Simulation summary

DFT (PBEsol) gives In-site Al (Al_In) (next to 3 In and 11 Li) in In4Li5 (P-3m1, no. 164) (1-in-16 replacement) a density of states N(E) averaged over approximately EF ± 0.4 eV of 0.175 states/eV per atom. DFT (PBE) gives a (001) slab of CoFeNi (roughly 12 angstroms thick, using the ordered phase's crystallographic axes, outermost iron atoms replaced by ruthenium) an average nearest-neighbour interatomic distance of 2.450 Å, a thickness t measured between outermost atomic centres of 10.33 Å and a nearest-neighbor distance between a substituted site and the rest of the film of 2.455 Å.